Calculated properties

Calculations on MoRu3 [P-6m2] (uniaxial strain ε = -1.5% along [11-20]) with PBE yield a calculated E_gap of 0.00 eV. Measurements on unstrained ZnS (cubic, F-43m) find a band gap of 3.68 eV (298 K). Calculations on zincblende zinc monosulfide [F-43m] (uniaxial strain ε = +0.8% along [111]) with HSE06 yield a calculated minimum direct band gap of 3.119 eV.